DFT results

Task: estimate the r2SCAN+D3(BJ)+SOC result for HfTaNbC<sub>3</sub> (#107).
Answer: mean atomic volume 11.4 Å3/atom

Task: estimate the DFT (r2SCAN) result for ordered Hg<sub>0.2</sub>Zn<sub>0.8</sub>S<sub>0.4</sub>Se<sub>0.6</sub> (#160).
Answer: lowest ω<sub>opt</sub>(Γ) (< 0 if imaginary) 25.07 cm-1

Q: What does PET-OMAD-S (machine-learned potential) give for CaZn2Al2Se6 (P1) (remark: without LO-TO splitting)?
A: The highest optical phonon frequency at Γ is 374 cm-1.

Q: What does DFT-PBEsol give for ordered Mg<sub>0.6</sub>Zn<sub>0.4</sub>Se (#166)?
A: The c<sub>13</sub> is 41.00 GPa, the c<sub>33</sub> is 130.2 GPa, the c<sub>44</sub> is 36.78 GPa, the Poisson's ratio (Hill) is 0.272, the longitudinal sound speed in the polycrystalline material is 4.883 km/s and the transverse wave speed c<sub>T</sub> in a polycrystalline solid is 2.731 km/s.